DFT results

crystal & system & theory & remark & result \\
\hline
(2×1)-reconstructed Si(100) carrying one Br on every dimer atom & etch step (*Si)2(*SiBr)SiBr + Br2(g) → (*Si)2SiBr2 + *SiBr2 (Br2 breaking the Si-Si dimer bond), surface area of 1.18 nm² per cell & RPBE//r2SCAN+rVV10 & not checked against measurements & binding energy of the reactant on the surface before reaction (negative if bound) 0.12 eV \\
amorphous SiO2 surface bearing 4.1 OH per square nanometre & etch step (*O)SiF3 + HF(g) → *OH + SiF4(g) (HF breaking the last Si-O back bond; once the site has reacted with 2 HF), initial Si site coordination: 3 F at 1.57/1.57/1.57 Å + 1 O at 1.59 Å, A_cell = 1.45 nm² & rev-vdW-DF2//r2SCAN+rVV10 & not checked against measurements; one patch of a glass that a learned potential made; one site of one small amorphous model; the surface is metastable, as it has a lower form & binding energy of the reactant on the surface before reaction (negative if bound) -0.74 eV; overall reaction energy, separated reactants to separated products 0.02 eV; overall reaction energy at the most favorable site found, separated reactants to separated products -0.11 eV; final-state energy before desorption, relative to the separated reactants -0.24 eV \\
Si0.5Ge0.5(100) 2×1 with a single F bonded to each dimer atom & etch step (*Ge)SiF3 + H(g) → *Ge• + SiHF3(g) (H• breaking the last Si-Ge back bond, from the Si side; once the site has reacted with 2 F2), initial Si site coordination: 3 F at 1.56/1.59/1.59 Å + 1 Ge at 2.36 Å, A_cell = 1.22 nm² & HSE06-D3(BJ)//r2SCAN+rVV10 with a CCSD(T) cluster correction & not checked against measurements; one random arrangement of the alloy & binding energy of the reactant on the surface before reaction (negative if bound) -0.02 eV \\
hydroxylated monoclinic HfO2(-111) surface with terminal and bridging OH densities of 2.3 and 2.3 nm⁻², respectively & reaction O-H* + SiPh(OMe)3 → O-SiPh(OMe)2* + MeOH (first ligand exchange), A = 1.31 nm² per surface cell & ωB97M-V//r2SCAN+rVV10 & not checked against measurements & pre-reaction adsorption energy, negative when bound -2.52 eV; reaction energy ΔE, separated reactants → separated products -2.18 eV; product-complex energy relative to the separated reactants (products adsorbed, not yet desorbed) -3.39 eV; desorption energy E_des (gaseous product) 1.21 eV \\